Computed values

Crystal  Symmetry  Case  Theory  Remark  Residual resistivity of one spin channel alone (spin parallel to the starting moments) [μΩ cm]  Residual resistivity of one spin channel alone (spin antiparallel to the starting moments) [μΩ cm]
Al2Ti  Cmmm  site-exchange disorder, order parameter η = 0.74 (η = 1 ordered, η = 0 random), parallel initial spins, ions fixed at their sites, isotropic average over directions  r2SCAN + Kubo-Greenwood on PBEsol geometries  not checked against measurements; this functional tends to overestimate metals' moments; relaxed without spin  300  290
amorphous Co65Ta35 (a-Co65Ta35)  -  quenched melt, moments initialised ferromagnetically, phonons neglected  PBEsol + Kubo-Greenwood  this method missed its lab check on glasses; from only two cells; a learned potential made the glass  300  290